## TaPt2SSe5 in P3m1, neutral Pt vacancy (next to 3 S and 3 Se), 36-atom cell
rVV10 results
electronic density of states near the Fermi level (within about 0.4 eV): 0.523 states/eV per atom

## TaMoAs4 in Cm
PBEsol results
electronic density of states near the Fermi level (within about 0.4 eV): 0.424 states/eV per atom

## Fe2CoSn in F-43m
PBEsol results
electronic density of states near the Fermi level (within about 0.4 eV): 0.736 states/eV per atom
spin polarization near the Fermi level: -23.22 %
largest atomic spin magnetic moment: 2.727 Bohr magnetons

## ScRuGa3 in Pm-3m
r2SCAN+D3(BJ)-ATM results
electronic density of states near the Fermi level (within about 0.4 eV): 0.332 states/eV per atom

## tetragonal V2Rh9Al in P4/mmm
r2SCAN+SOC results
electronic density of states near the Fermi level (within about 0.4 eV): 0.760 states/eV per atom

## tetragonal Cu15In4 in P4/mmm
BLYP results
electronic density of states near the Fermi level (within about 0.4 eV): 0.308 states/eV per atom

## tetragonal ZrTi2Pt9 in P4/mmm
SCAN+rVV10 results
remark: doubtful: the average over energy may be far from the value at the Fermi level itself, and can even change the other way
electronic density of states near the Fermi level (within about 0.4 eV): 0.497 states/eV per atom

## rhombohedral Mg2IrAl3 in R-3m
LDA results
electronic density of states near the Fermi level (within about 0.4 eV): 0.372 states/eV per atom

## tetragonal NbRuPt2 in P4/mmm
r2SCAN+SOC results
electronic density of states near the Fermi level (within about 0.4 eV): 0.553 states/eV per atom

## trigonal Pt2Al3 in P-3m1, vanadium on the Al site (11-fold site), 1 in 27
LDA results
electronic density of states near the Fermi level (within about 0.4 eV): 0.257 states/eV per atom
spin polarization near the Fermi level: 18.05 %
total spin moment per cell: 1.166 Bohr magnetons
largest atomic spin magnetic moment: 1.098 Bohr magnetons

## orthorhombic TaMoRhCo in Fmmm
r²SCAN results
electronic density of states near the Fermi level (within about 0.4 eV): 0.799 states/eV per atom
Hill-averaged shear modulus G_H: 79.60 GPa
VRH-averaged elastic modulus E: 216.9 GPa
highest zone-center phonon frequency of the computed cell: 257.8 cm^-1
mixing enthalpy with respect to Pmmm Mo2RhCo and Pmmm Ta2RhCo: -14.55 meV/atom
VRH Poisson's ratio: 0.362

## Y2RuNi3Si4 in P-4m2, Ag substituting for Ni (4-fold site), 1 in 12
HSE06 results
electronic density of states near the Fermi level (within about 0.4 eV): 0.280 states/eV per atom

## tetragonal WPt6In in P4/mmm, neutral In-on-Pt antisite defect (In_Pt) (next to 4 In and 8 Pt), 32-atom cell
HSE06 results
electronic density of states near the Fermi level (within about 0.4 eV): 0.523 states/eV per atom

## trigonal LiSr3Ru2O9 in P-3, neutral Ru vacancy (V_Ru), 45-atom cell
PBEsol results
electronic density of states near the Fermi level (within about 0.4 eV): 0.526 states/eV per atom

## tetragonal HfCuGe2 in P4/nmm, Ti on the Hf site (Ti_Hf), 1 in 8
r²SCAN results
electronic density of states near the Fermi level (within about 0.4 eV): 0.362 states/eV per atom

## SnTe in P-3m1, neutral Sn vacancy, 36-atom cell
PBEsol results
electronic density of states near the Fermi level (within about 0.4 eV): 0.243 states/eV per atom